ZnCN2 in R-3m
functional: TASK
remark: doubtful
mh* (harmonic average over directions): 0.872 m_e